Simulation summary

| Crystal | Symmetry | Case | Functional | Calculated lowest direct bandgap [eV] |
|---|---|---|---|---|
| strontium magnesium fluoride SrMgF4 | P21 | r2SCAN-optimized structure | DD-RSH-CAM with spin-orbit coupling | 13.36 |